Simulation summary

When a neutral missing Al atom (VAl) (site 2 of 5) in Ti$_{4}$PtAl$_{7}$ [Pmmm, #47] (24-site supercell) is calculated with PBE, the mean outward shift of the defect site's first shell of neighbours is -0.007 Å and the largest shift of a host atom is 0.071 Å.
When a neutral missing O atom (VO) (5-fold site) in Ba$_{2}$BiTaO$_{6}$ [I4/m, #87] (30-site supercell) is calculated with PBE, the mean outward shift of the defect site's first shell of neighbours is 0.095 Å and the largest shift of a host atom is 0.274 Å.
When a neutral missing Ir atom (VIr) in IrCoSi$_{2}$ [P2$_{1}$, #4] (32-site supercell) is calculated with PBEsol, the mean outward shift of the defect site's first shell of neighbours is -0.089 Å and the largest shift of a host atom is 0.217 Å.
When a neutral missing Si atom (VSi) (site 1 of 2) in ordered Pd$_{2}$Ge$_{0.5}$Si$_{0.5}$ [P$\bar{6}$, #174] (36-site supercell) is calculated with PBEsol, the mean outward shift of the defect site's first shell of neighbours is 0.034 Å and the largest shift of a host atom is 0.179 Å.
When a neutral Pb-on-Sn antisite in PbSnSSe [Pmm2] (32-atom cell) is calculated with r2SCAN, the mean outward shift of the defect site's first shell of neighbours is 0.026 Å and the largest shift of a host atom is 0.237 Å.
When a neutral missing O atom (VO) (6-fold site) in RbNaH$_{2}$O$_{2}$ [Pm, #6] (36-site supercell) is calculated with PBEsol, the mean outward shift of the defect site's first shell of neighbours is -1.084 Å and the largest shift of a host atom is 1.087 Å.
When a neutral Se-on-Si antisite (SeSi) (site 2 of 2) in BaHg$_{2}$Si$_{2}$Se$_{7}$ [Pc, #7] (24-site supercell) is calculated with PBEsol, the mean outward shift of the defect site's first shell of neighbours is 0.264 Å and the largest shift of a host atom is 0.957 Å.
We ran r2SCAN on a neutral missing Pt atom (VPt) (site 3 of 3) in PtNiSi$_{2}$ [Pm, #6] (24-site supercell) and found that its mean outward shift of the defect site's first shell of neighbours is -0.093 Å and its largest shift of a host atom is 0.140 Å.